Simulation summary

According to vdW-DF, a tin-on-magnesium substitution (next to 10 Mg and 2 Ni) in Mg5Ni (space group P-62m) (substitution level 1/30) (remark: doubtful: it includes the strain energy of another functional's geometry) has a substitutional energy of -0.18 eV.
According to r2SCAN meta-GGA, a cobalt-on-iron substitution in Zr5FeSb3 (space group P63/mcm) (substitution level 1/4) (remark: doubtful) has a substitutional energy of -0.40 eV.
At the r2SCAN meta-GGA level, a palladium-on-platinum substitution in FePtCu2 (space group I-4m2) (substitution level 1/8) shows a substitutional energy of 0.46 eV.
At the GGA-PBEsol level, a sulfur-on-chlorine substitution in Tl2TiFCl4 (space group P4/mmm) (substitution level 1/16) shows a substitutional energy of 0.81 eV.
According to SevenNet-l3i5+D3(BJ) (machine-learned potential), Sn substituting for In in K2TlInO4 (space group P2/m) (1 in 4) has a substitutional energy of -0.28 eV.
According to rVV10, a bismuth-on-tungsten substitution in NbW2MoS8 (space group Imm2) (substitution level 1/4) has a substitutional energy of 5.16 eV.
According to GGA-PBEsol, a copper-on-cobalt substitution (next to 6 Co, 2 Ge and 3 Si) in Co7Ge3Si (space group P3m1) (substitution level 1/21) has a substitutional energy of 0.54 eV.
According to PET-OMat-S (machine-learned potential), a ruthenium-on-cobalt substitution in V3Co (space group Pm-3n) (substitution level 1/8) has a substitutional energy of -0.25 eV.
According to r2SCAN meta-GGA, a ruthenium-on-rhodium substitution in KRhTe2 (space group P-3m1) (substitution level 1/9) has a substitutional energy of 1.17 eV.
At the r2SCAN meta-GGA level, Hf substituting for Zr in Zr2AuB2 (space group Cmmm) (1 in 12) shows a substitutional energy of 0.08 eV.
At the r²SCAN+D3(BJ)+SOC level, an antimony-on-titanium substitution in Ti3AlC (space group C2/m) (substitution level 1/21) shows a substitutional energy of 4.04 eV.
At the mBEEF level, a tantalum-on-titanium substitution in Ti2In3 (space group P4/m) (substitution level 1/12) (remark: doubtful: it includes the strain energy of another functional's geometry) shows a substitutional energy of 1.02 eV.
According to r2SCAN meta-GGA, Cu substituting for Mo in Mo2C (space group P-31m) (1 in 18) (remark: doubtful) has a substitutional energy of 1.29 eV.
According to PET-MAD-S 1.6 (machine-learned potential), a bismuth-on-selenium substitution in CdHgSe2 (space group I-42d) (substitution level 1/16) has a substitutional energy of 1.86 eV.
According to AM05, a germanium-on-gallium substitution (site 2 of 2) in Ga3AlAs4 (space group Pmm2) (substitution level 1/12) (remark: doubtful: it includes the strain energy of another functional's geometry) has a substitutional energy of 1.42 eV.
At the r2SCAN meta-GGA level, a ruthenium-on-germanium substitution in Bi2Ge3O9 (space group P63/m) (substitution level 1/6) (remark: doubtful: it includes the strain energy of another functional's geometry) shows a substitutional energy of 3.62 eV.
At the r2SCAN meta-GGA level, a strontium-on-barium substitution in Ba2ZnReO6 (space group Fm-3m) (substitution level 1/8) shows a substitutional energy of 0.08 eV.
According to optB88-vdW, a tantalum-on-zirconium substitution (site 2 of 2) in ScHfZr2 (space group Pnma) (substitution level 1/16) (remark: doubtful: it includes the strain energy of another functional's geometry) has a substitutional energy of 0.49 eV.
At the SevenNet-0 (machine-learned potential) level, a titanium-on-tin substitution in Ba3ScSn2O9 (space group P-3m1) (substitution level 1/6) shows a substitutional energy of -4.51 eV.
According to GGA-PBEsol, a magnesium-on-scandium substitution in AlB2-type ScB2 (space group P6/mmm) (substitution level 1/8) has a substitutional energy of 2.40 eV.
According to r²SCAN+D4, a hydrogen-on-nitrogen substitution (site 2 of 2) in Al8C3N4 (space group R-3m) (substitution level 1/12) has a substitutional energy of 5.31 eV.
At the r2SCAN meta-GGA level, a zinc-on-cadmium substitution (6-fold site) in Au3Cd5 (space group C2/c) (substitution level 1/20) shows a substitutional energy of -0.10 eV.
At the r2SCAN meta-GGA level, an antimony-on-germanium substitution in BaAu3Ge (space group C2/m) (substitution level 1/6) shows a substitutional energy of 0.12 eV.
According to r2SCAN meta-GGA, a gallium-on-copper substitution in stannite Cu2ZnSiTe4 (space group I-42m) (substitution level 1/8) (remark: doubtful) has a substitutional energy of 1.56 eV.